DFT results

compound; space group; theory; result
tetragonal intermetallic SrZn3In; I4mm, No. 107; r2SCAN meta-GGA; "mean Bader charge on strontium atoms 1.38 e; mean Bader charge on zinc atoms -0.30 e; mean Bader charge on indium atoms -0.48 e"
rhombohedral palladium zinc silicide (Pd3Zn3Si); R-3m, No. 166; r2SCAN meta-GGA; "mean Bader charge on palladium atoms -0.59 e; mean Bader charge on zinc atoms 0.47 e; mean Bader charge on silicon atoms 0.35 e"
tetragonal rubidium thallium tantalum selenide (Rb2TlTaSe4); I-42m, No. 121; r²SCAN+rVV10; "mean Bader charge on rubidium atoms 0.81 e; mean Bader charge on thallium atoms 0.52 e; mean Bader charge on tantalum atoms 1.82 e; mean Bader charge on selenium atoms -0.99 e"
monoclinic S4SbU; C2/m, No. 12; r²SCAN+rVV10; "mean Bader charge on uranium atoms 2.15 e; mean Bader charge on antimony atoms 1.33 e; mean Bader charge on sulfur atoms -0.87 e"